MACE-MPA-0 (machine-learned potential) gives InTlRb2O4 (#10) a K0 of 72 GPa.
MVS gives BaMgZnSe3 (Cmcm) a me* of 0.42 m_e.
WC gives ordered CdSn0.5Ge0.5As2 (#121) a density of states N(E) averaged over approximately EF ± 0.4 eV of 0.185 states/eV per atom.
PET-MAD-S 1.6 (machine-learned potential) gives Zn3BeSe3Te (#160) a cell volume per atom of 22.8 Å^3/atom.
WC gives HfYGe (#129) a formation energy of -0.72 eV atom⁻¹.
vdW-DF2 gives SnHgAg2S4 (#121) (uniaxial strain ∥ [001]: +1%) a strain energy of 0.164 meV per atom and a uniaxial normal stress (compression negative) of 0.201 GPa.
HSE06 gives Ba2PtH4 (I4/mmm) (on the lattice of Sr2PtH4) a calculated band gap of 2.46 eV.
PBEsol gives ordered Ta1.5Nb2.5Pt (#38) a density of states N(E) averaged over approximately EF ± 0.4 eV of 1.011 states/eV per atom, a Γ-point frequency of the computational cell's topmost phonon branch of 224.9 cm^-1 and an E_mix (ref. Nb4Pt and Ta4Pt, both Fmmm) of 1.333 meV per atom.
PBEsol predicts that AlCuCoTi (#25) has a lowest Γ-point phonon frequency excluding acoustic modes (imaginary reported as negative) of 114.0 cm^-1.
PBEsol gives GaAgZnSe2S (#1) a me* of 0.08 m_e.
BEEF-vdW gives Al4IrPdLa2 (#38) a formation energy of -0.75 eV atom⁻¹.
PBEsol predicts that InPtZrLi (#216) (+1% equibiaxial strain in (001)) has a cell volume per atom of 17.0 Å^3/atom.
HSE06 predicts that ordered In0.875Al0.125P (#160) (lattice parameters set to In7AlAs8 values) has a calculated lowest direct band-gap energy E_dir of 0.937 eV.
HSE06 gives Cd3BeTe4 (#215) a mass density of 5.623 g/cm^3, a mean NN distance of 2.617 Å, a length of lattice vector a of 6.324 Å and an avg. NN distance (Te) of 2.489 Å.
PBEsol gives ZrW2AlC2 (P63/mmc) an electron-phonon resistivity at 300 K of 66.0 μΩ·cm.
HSE06 gives RhZrTa4 (#123) (remark: without LO-TO splitting) a highest Γ-point phonon frequency of 202 cm^-1.
r2SCAN+D4 predicts that In3GaP2Sb2 (C2) (+3% biaxial strain in the (100) plane) has a calculated band gap of 0.20 eV.
LDA predicts that ordered Ga0.5Al0.5P0.5Sb0.5 (#25) has a vt (polycrystal) of 2.974 km s⁻¹ and a Debye temperature from elastic constants of 342.6 K.
r2SCAN predicts that SnIrScMg (#216) has a calculated lowest direct band-gap energy E_dir of 1.147 eV.
PBEsol0+SOC predicts that Mg3Zn3Se5Te (P3m1) has a calculated lowest direct band-gap energy E_dir of 2.052 eV.
BEEF-vdW predicts that Al2PtBa (#160) has a density of states N(E) averaged over approximately EF ± 0.2 eV of 0.713 states/eV per atom and a Fermi-surface average of vF of 3.513 10⁵ m/s.
HSE06 predicts that Ga3P3Te4Se2 (#2) has a density of states N(E) averaged over approximately EF ± 0.4 eV of 0.252 states/eV per atom.
HISS predicts that FeMnB2 (#44) has a calculated band gap of 0.00 eV.
HSE06+D3 gives ordered AlTe0.75Se0.25At (#1) (at 1 gigapascals) a cell volume per atom of 34.8 Å^3/atom.
HSE06 predicts that ordered Ge0.1Si0.9 (#160) has a me* of 0.26 m_e.
PET-MAD-S 1.6 (machine-learned potential) gives AgZn3Ca8 (#89) a formation energy of -0.16 eV atom⁻¹.
PET-OMat-S (machine-learned potential) predicts that ordered BeSn0.5Si0.5As2 (#82) (-1.6% equibiaxial strain in (110)) (remark: without LO-TO splitting) has a highest Γ-point phonon frequency of 569 cm^-1.
HSE06 predicts that SnSrS2 (#8) has a cell volume per atom of 26.8 Å^3/atom.
PBEsol gives YLa3P4 (#221) a vt (polycrystal) of 3.091 km s⁻¹ and a Debye temperature from elastic constants of 346.7 K.
r2SCAN gives Mn3CrHf2 (#166) (remark: doubtful) a magnetic moment of 0.58 μB per atom.
HSE06 predicts that Bi2CuNi (#164) has a density of states N(E) averaged over approximately EF ± 0.2 eV of 0.314 states/eV per atom, a Fermi-surface average of vF of 9.234 10⁵ m/s, a Hill shear modulus of 32.76 GPa, a polycrystalline Young's modulus (Hill) of 86.91 GPa, a c11 of 128.4 GPa and a c12 of 70.40 GPa.
r2SCAN predicts that ordered Ba2CdSb1.5P0.5 (#8) has a me* of 0.77 m_e.